First-principles data

Calculations on orthorhombic FeNiB [Fmmm] (double counting: fixed, bands: r2scan, kelvin: 600) with r²SCAN+DMFT at 600 K with a fixed double counting yield a magnetic-ion character at the poorer band edge in DMFT, set to 0 if gapless or if a wide band determines the gap of 0.00 %.